Experiment gives unstrained CsAuBr3 (distorted perovskite, I4/mmm) an optical gap of 1.6 eV (optical reflectivity). With PBEsol, we obtain for tetragonal CsAuBr3 perovskite in I4/mmm (-2.4% biaxial strain in the (001) plane) a calculated bandgap of 0.15 eV.
Calculations on strontium copper tin antimonide (SrCu$_{2}$SnSb$_{2}$) in P$\bar{3}$m1, no. 164 with MS-PBEl yield a V/N of 24.7 Å³/atom.
With B3LYP, we obtain for C$_{2}$Cl$_{3}$N in P2$_{1}$/c, no. 14 (at 1.5 GPa) a calculated minimum direct energy gap of 6.158 eV.
With PBEsol, we obtain for Fe$_{2}$Al$_{3}$ intermetallic in P$\bar{3}$m1, no. 164 (remark: not the ground state) a C$_{13}$ of 41.46 GPa, a C$_{33}$ of 279.7 GPa, a C$_{44}$ of 65.42 GPa, a largest single-site spin moment (m$_{max}$) of 1.684 μB, a magneto-crystalline anisotropy energy per atom (positive values indicate an easy axis) of 0.094 meV atom⁻¹ and a magnetocrystalline anisotropy energy per unit volume (positive values favor an easy axis) of 1.068 MJ/m³.
Measurements on Pt0.5Ni0.5 (alloy, disordered fcc, Fm-3m) at ambient pressure find a band gap of 0 eV (a metal, no gap). With MS1, we obtain for NiPt intermetallic in Pmma, no. 51 (at 3 GPa) a calculated bandgap of 0.00 eV.
With r2SCAN+D3(BJ), we obtain for CaAu$_{2}$GeS$_{2}$Se$_{2}$ in C2, no. 5 a m$_{e}$* of 0.31 m_e.
With PBEsol+DMFT, we obtain for Mg2Fe3Al in R-3m a calculated bandgap of 0.00 eV.
With HSE06, we obtain for YHfNO$_{2}$ in I2$_{1}$2$_{1}$2$_{1}$, no. 24 (at 20 GPa) a cell parameter a of 5.525 Å, a unit-cell parameter b of 5.552 Å, a cell parameter along the c axis of 7.721 Å, a mass density of 8.790 g/cc, a mean NN distance of 2.069 Å and a minimum first-shell distance around Y of 2.191 Å.